DFT results

compound & system & method & change in zero-point energy from the separated reactants to the product [eV] \\
\hline
otherwise H-covered Si(001)-2×1 & reaction Ga(CH3)3(g) → Ga(CH3)2* + CH3* (dissociative adsorption) at the two atoms of one dimer (bare Si and bare Si), 2.36 nm² cell & r2SCAN+rVV10 & 0.08 \\